Task: estimate the transition-state theory on r2SCAN+rVV10 (no better than guessing on published processes) result for the initial uptake of (benzene)(1,3-cyclohexadiene)ruthenium with no inhibitor on clean Mo(110) surface versus an a-SiO2 surface with 4.1 OH groups per nm² (at 10 Pa precursor) (remark: this method missed its lab check on sticking probabilities; first steps on ideal surfaces, not a film's selectivity; one patch of a glass that a learned potential made; the limits are for a further step that takes 1 s or no time; the slab has a lower form; this approach missed its lab check on selectivity; uptake on Mo(110) may be too high; uptake on SiO2 may be too low).
Answer: lower limit of log10 of the uptake rate on Mo(110) over that on SiO2 (150 °C) 1.6, lower limit of log10 of the uptake rate on Mo(110) over that on SiO2 (250 °C) 2.3, lower limit of log10 of the uptake rate on Mo(110) over that on SiO2 (350 °C) 2.8, upper limit of log10 of the uptake rate on Mo(110) over that on SiO2 (150 °C) 4.2, upper limit of log10 of the uptake rate on Mo(110) over that on SiO2 (250 °C) 7.1 and upper limit of log10 of the uptake rate on Mo(110) over that on SiO2 (350 °C) 9.0